First-principles data

| Formula | Space group | Case | Functional | Remark | Result |
|---|---|---|---|---|---|
| CH3OH(a) → CH2OH(a) + H(a) on the Mo(110) surface with a preadsorbed bromine density of 6.2 atoms/nm² | - | A = 1.12 nm² | harmonic transition-state theory on optB88-vdW//rev-vdW-DF2 | the same calculation in rev-vdW-DF2 missed its lab check on clean surfaces' barriers | log10 of the forward rate coefficient in s⁻¹ at 200 °C 1.8; log10 of the forward rate coefficient in s⁻¹ at 300 °C 3.6; log10 of the forward rate coefficient in s⁻¹ at 400 °C 4.9; log10 of the reverse rate constant in s⁻¹ at 300 °C, per site at unit coverages 4.1 |
| Al7BN8 | Cm | arsenic interstitial, chemically ordered alloy | DD-RSH-CAM | - | nearest-neighbour As–N distance, charge state +3 1.80 Å; nearest-neighbour As–N distance, charge state +2 1.87 Å; nearest-neighbour As–N distance, charge state +1 1.91 Å; nearest-neighbour As–B distance, charge state 0 1.90 Å; nearest-neighbour As–B distance, charge state -1 1.90 Å; nearest-neighbour As–B distance, charge state -2 1.87 Å |